DFT results

GeSiAs2 (R3m) by DFT-HSE06 → hole Fermi surface complexity factor (HSE06) 1.8, hole mass mh along the lowest-mass direction with the HSE06 hybrid functional 0.11 m₀, largest principal hole effective mass (HSE06) 0.76 m₀, smallest HSE06-calculated vertical energy distance from the hole band to the next band near the VB edge 0.79 eV, assured p-type complexity factor at the HSE06 level 1.8, assured hole DOS mass mdh calculated with the HSE06 hybrid functional 0.39 m₀